Calculated properties

[PBEsol] AsCaFe2P(1 0 0) surface (No. 107), 7.7 Å thick layer: density of states within about 0.2 eV of the Fermi level = 0.816 states/eV per atom, spin polarisation near the Fermi level = -18.32 %, largest spin moment on one atom = 1.415 μB
[PBEsol] CrSn2 (No. 180): density of states within about 0.2 eV of the Fermi level = 0.703 states/eV per atom, spin polarisation near the Fermi level = 14.12 %, largest spin moment on one atom = 2.495 μB
[r2SCAN+SOC] C40 TaSi2 (P6222), (0001) surface, 8.8 Å film: density of states within about 0.2 eV of the Fermi level = 0.683 states/eV per atom
[r2SCAN+SOC] TiW(1 0 0) surface (No. 65), 9.4 Å thick layer: density of states within about 0.2 eV of the Fermi level = 1.293 states/eV per atom
[PBE+D3(BJ)] ReSSe (No. 160), two-dimensional (2D) nanosheet, 1 ML: density of states within about 0.2 eV of the Fermi level = 0.568 states/eV per atom
[PBE] fluorite-type AuGa2(1 1 1) surface, 7.0 Å thick layer: density of states within about 0.2 eV of the Fermi level = 0.385 states/eV per atom
[PBE+rVV10L] carborundum(10-10) surface (No. 194), 9.9 Å thick layer: density of states within about 0.2 eV of the Fermi level = 0.414 states/eV per atom
[LDA] titanium monosulphide (No. 187) (remark: doubtful): density of states within about 0.2 eV of the Fermi level = 0.201 states/eV per atom
[r2SCAN+rVV10] ordered Hf0.5Ti0.5Ge(0 1 0) surface (No. 38), 5.7 Å thick layer: density of states within about 0.2 eV of the Fermi level = 0.800 states/eV per atom
[r2SCAN+rVV10] Zr2TiN3 (I4/mmm): density of states within about 0.2 eV of the Fermi level = 0.363 states/eV per atom
[WC] FeCo2Pt3 (C2/m), (010) surface, 5.7 Å film: density of states within about 0.2 eV of the Fermi level = 1.361 states/eV per atom, spin polarisation near the Fermi level = -72.89 %, largest spin moment on one atom = 3.363 μB
[r2SCAN] Ru2PtNi (P4mm), (110) surface, 5.7 Å film: density of states within about 0.2 eV of the Fermi level = 1.179 states/eV per atom
[PBEsol] Al, (110) film, about 10 Å thick, with Co for the outermost Al: density of states within about 0.2 eV of the Fermi level = 0.630 states/eV per atom
[PBE] bcc elemental iron(1 1 0) surface (No. 229), 8.0 Å thick layer: density of states within about 0.2 eV of the Fermi level = 1.076 states/eV per atom, largest spin moment on one atom = 2.654 μB
[r2SCAN] Co2MoSi2Ti(1 0 0) surface (No. 31), 5.4 Å thick layer: density of states within about 0.2 eV of the Fermi level = 1.038 states/eV per atom
[PBE] MoNbW(0 1 0) surface (No. 42), 6.8 Å thick layer: density of states within about 0.2 eV of the Fermi level = 1.091 states/eV per atom
[PBEsol] Au3La(0001) surface (No. 194), 9.4 Å thick layer (remark: doubtful): density of states within about 0.2 eV of the Fermi level = 0.399 states/eV per atom
[optB86b-vdW] C54 titanium disilicide(0 0 1) surface (No. 70), 10.6 Å thick layer: density of states within about 0.2 eV of the Fermi level = 0.564 states/eV per atom
[PBEsol] CNZr2(1 0 0) surface (No. 129), 9.8 Å thick layer: density of states within about 0.2 eV of the Fermi level = 0.390 states/eV per atom
[LDA+SOC] hafnium(IV) telluride (No. 164), two-dimensional (2D) nanosheet, 4 monolayers: density of states within about 0.2 eV of the Fermi level = 0.322 states/eV per atom
[PW91] AsCaSbZn2 (No. 156): density of states within about 0.2 eV of the Fermi level = 0.033 states/eV per atom
[PBEsol] indium metal(0 0 1) surface (No. 139), 4.5 Å thick layer: density of states within about 0.2 eV of the Fermi level = 0.699 states/eV per atom
[PBEsol] B20 manganese monogermanide(0 0 1) surface, 9.4 Å thick layer (remark: doubtful): density of states within about 0.2 eV of the Fermi level = 0.729 states/eV per atom
[r2SCAN+SOC] LaAgAl3 (I4mm), (100) surface, 10.9 Å film: density of states within about 0.2 eV of the Fermi level = 0.465 states/eV per atom
[PBE] Ag2AlMg(1 1 0) surface (No. 225), 9.2 Å thick layer: density of states within about 0.2 eV of the Fermi level = 0.349 states/eV per atom
[LDA] MgCuClBr3 (Cm), sheet, 1 layer: density of states within about 0.2 eV of the Fermi level = 0.781 states/eV per atom, largest spin moment on one atom = 0.000 μB
[PBEsol] TiNbGe4 (F222), (110) surface, 4.4 Å film: density of states within about 0.2 eV of the Fermi level = 0.519 states/eV per atom
[PBEsol+D3(BJ)] fcc copper: density of states within about 0.2 eV of the Fermi level = 0.298 states/eV per atom, mean Fermi velocity = 10.94 10⁵ m/s
[LDA] metallic silver(1 1 1) surface (No. 225), 12.0 Å thick layer: density of states within about 0.2 eV of the Fermi level = 0.260 states/eV per atom
[rSCAN] PdSi2Ti(1 0 0) surface (No. 31), 7.8 Å thick layer: density of states within about 0.2 eV of the Fermi level = 0.504 states/eV per atom
[PBE] alpha-manganous sulfide(0 0 1) surface, 20.4 Å thick layer (remark: not the ground state): density of states within about 0.2 eV of the Fermi level = 0.462 states/eV per atom, spin polarisation near the Fermi level = -4.18 %, largest spin moment on one atom = 4.131 μB
[revPBE] rock-salt ScN (Fm-3m), (001) surface, 20.1 Å film: density of states within about 0.2 eV of the Fermi level = 0.016 states/eV per atom